DFT results

rhombohedral Na5BrCl4 [R-3m] by a fit to the RPA's screening (on r²SCAN's bands) -> screening parameter μ 1.23 Å⁻¹
rhombohedral GaLi2NaF6 [R3] by HSE06 hybrid DFT -> theoretical smallest valence-to-conduction band separation at the same k-point 9.01 eV
monoclinic ReIrAs2Te2 [P21] by HSE06 hybrid DFT -> theoretical smallest valence-to-conduction band separation at the same k-point 1.09 eV, theoretical fundamental gap including spin–orbit effects 0.92 eV
cubic ZrSb3 [Im-3m] by r²SCAN+rVV10 -> formation enthalpy -0.07 eV per atom